First-principles data

crystal & functional & remark & C-Si bond length in the transition state (breaking bond) [Å] & TS imaginary mode frequency with a frozen slab (absolute value) [cm^-1] & net QTAIM charge on the adsorbate in the transition state [e] & ΔE$_{ZPE}$‡ for the forward reaction [eV] \\
\hline
decomposition of adsorbed SiF$_{2}$CH$_{3}$ to adsorbed CH$_{3}$ and adsorbed SiF$_{2}$ on Ni/Si-terminated NiSi(111) & rev-vdW-DF2 & a stray imaginary mode, so a lower structure may lie near & 2.07 & 143 & -0.13 & -0.05 \\
reaction SiCH3* → CH3* + Si* on Si-terminated C49-TiSi2(021) (axes a < c < b) & rev-vdW-DF2 & - & 2.29 & 338 & -0.40 & -0.06 \\